trigonal Pt₃Ni₄Ge₄ (platinum nickel germanide) [P3m1, no. 156], +0.8% uniaxial strain along [0001] by MACE-MPA-0 (machine-learned potential) -> strain energy per atom 0.213 meV atom⁻¹, σ_uniaxial (tensile > 0) 0.575 GPa